Calculations on a Cr interstitial defect in Ge (germanium) (1 × 10^20 defects per cm^3, each with charge +1 and 5 unpaired electrons, no phonon scattering by free carriers) with PBEsol (partly with r2SCAN force constants) + T-matrix and Boltzmann transport (remark: the same calculation in r2SCAN missed its lab check on dopants that give free carriers; leaves out scattering by the defect's spin or reorientation; the host's gap nearly or wholly closes in this functional; rough, as an atom is too loosely held to be harmonic; sensitive to a small gap between the defect's levels) yield a lattice thermal conductivity κL at 200 K of 37.0 W/(m·K), a lattice thermal conductivity κL at 400 K of 21.4 W/(m·K) and a lattice thermal conductivity κL at 600 K of 15.0 W/(m·K).
With B2GP-PLYP-D3(BJ)//ωB97X-D3(BJ), we obtain for gaseous Cr(CO)5(PH3) (name: pentacarbonyl(phosphine)chromium) (remark: not checked against measurements; spin-contaminated) an electron affinity (adiabatic, anion in loosely held pieces) of 0.03 eV and a VDE of the anionic complex of weakly interacting fragments of 1.92 eV.
Calculations on the 14 Ga atoms in a-In–Ga–Zn–O with cation ratio In:Ga:Zn = 3:1:1 (defect-free quenched configuration #6) with HSE06 on r2SCAN geometries (remark: such values missed their lab check; a learned potential made the glass) yield a mean absolute ⁷¹Ga quadrupolar coupling constant C_Q over all sites of 16.4 MHz, a mean absolute ⁷¹Ga quadrupolar coupling constant C_Q over the 10 sites coordinated by 4 O atoms of 16.7 MHz and a mean absolute ⁷¹Ga quadrupolar coupling constant C_Q over the 4 sites coordinated by 5 O atoms of 15.8 MHz.
With r2SCAN ΔSCF on r2SCAN+rVV10 geometries, we obtain for a surface O atom (bonded to Hf, and to C of the adsorbate; 0.6 Å above the adsorbate-free surface's top heavy atom) beside intact adsorbed Cr(CO)6 on (-111)-oriented monoclinic HfO2 after surface hydroxylation (2.3 × 10¹⁴ terminal and 2.3 × 10¹⁴ bridging OH groups/cm²) (surface coverage 0.76 nm⁻²) (remark: its lab check passed, but had no case like this; a bond of the surface opens) an initial-state contribution to the O 1s core-level shift relative to the substrate peak of 0.81 eV.
With r2SCAN on HSE06 geometries, we obtain for N on O's site next to Na on Zn's site in wurtzite ZnO in P63mc (charge +2, spin 1, about C1 symmetry) (remark: such values missed their lab check; not corrected for spin contamination) a spin-spin contribution to the zero-field splitting D of 33471 MHz and a magnitude of the spin-spin contribution to the fine-structure parameter E of 150 MHz.
Calculations on cleavage of NiCl2* into NiCl* and Cl* on NiSi(111) with Ni/Si termination and 6.9 preadsorbed Cl per nm² (slab cell with a surface area of 1.16 nm²) with rev-vdW-DF2 (remark: this method missed its lab check on clean surfaces' barriers; the saddle has no imaginary mode on a rigid slab; the layer rearranges into a higher form than its reference, and a lower one may exist) yield a transition-state energy relative to the gas-phase reactant of -1.94 eV and a TS energy shift, covered minus clean surface, gas-referenced of 2.00 eV.
With ωB97M-V/SMD//B3LYP-D4, we obtain for the aqueous oxidation of the Si-Ge bond in Si(GeH3)3-GeH3, a cluster model of SiGe, by peracetic acid with HF (extra explicit H2O: 3, etchant: 1 M and preassociated, oxidation: single-step) (remark: this method missed its lab check; ωB97M-V's barriers for Ge and SiGe are far above those from measured etch rates) a Gibbs free energy of activation ΔG‡ at 25 °C for the greatest climb from the reactants or any previously reached minimum of 125.6 kJ mol⁻¹ and a log10(k_Eyring/s⁻¹) per bond at 25 °C with 1 mol/L pre-associated etchant of -9.2.
Calculations on an Sb atom inserted into amorphous Ru46W28N26 (largest-void insertion with ionic relaxation, mean of the per-site values) with r2SCAN (remark: this method missed its lab check; a learned potential made the glass; an estimate, as the glass settled further at some sites; single hops understate the barrier to diffusion) yield an E_sol at the TS of the minimum-barrier hop (vs. bulk Sb) of 2.43 eV.
With r2SCAN, we obtain for C on La's site in hexagonal La2O3 in P-3m1 (net spin 0 μB at charge -1 and 1 μB at charge -2, in a metastable form at charge -1) (remark: it has rearranged away from the named sites; one charge is never the lowest (negative U); the same atoms are lower as another defect; such values missed their lab check) a structural relaxation energy of the q = -1 state from the atomic positions of the q = -2 state of 1.24 eV, a Huang-Rhys parameter for charge state -1, from the relaxed geometry of charge state -2 of 36, an effective phonon energy ħΩ in charge state -1, along the -1/-2 configuration coordinate of 30 meV and an effective phonon energy ħΩ in charge state -2, along the -1/-2 configuration coordinate of 29 meV.
Calculations on a rutile cell of 16 TiO2 formula units in which 2 In and 1 Mo occupy Ti sites (most stable ordering identified (P1), optimized at zero stress, undistorted rutile axes labeled so that a ≤ b) with PBEsol (remark: not checked against measurements; the rutile cell can't hold a distortion that may lower it) yield a lattice parameter a of 4.643 Å, a lattice constant b of 4.655 Å, a length of lattice vector c of 2.992 Å, a cell volume per formula unit of 32.33 Å³ and a maximum lattice angle deviation from 90° of 0.9 deg.
With PBEsol, we obtain for O migration along the hcp Ru (11-24)[1-100] symmetric tilt GB (remark: the same calculation in r2SCAN missed its lab check) an Arrhenius activation energy for diffusion along [1-100], including any point-defect formation term of 1.37 eV, an Arrhenius activation energy for diffusion along [22-4-3], including any point-defect formation term of 1.37 eV, a change in diffusion activation energy from bulk to boundary (direction of lowest activation energy) of 0.33 eV and an effective boundary activation energy with segregation, Qgb + E_seg, minus the bulk activation energy (lowest-Q direction) of -1.76 eV.
Calculations on the C-vacancy pair (C_As–V_Ga) in GaAs (gallium(III) arsenide) (spin state with total moment 2 μB for defect charge -2 and 1 μB for defect charge -3) with DD-r2SCAN (remark: the pair isn't bound at some charges; such values missed their lab check) yield a structural relaxation energy of the q = -2 state from the atomic positions of the q = -3 state of 0.12 eV, a Huang-Rhys parameter for charge state -2, from the relaxed geometry of charge state -3 of 10, an effective phonon energy ħΩ in charge state -2, along the -2/-3 configuration coordinate of 11 meV, a structural relaxation energy of the q = -3 state from the atomic positions of the q = -2 state of 0.21 eV, a Huang-Rhys parameter for charge state -3, from the relaxed geometry of charge state -2 of 14 and an effective phonon energy ħΩ in charge state -3, along the -2/-3 configuration coordinate of 14 meV.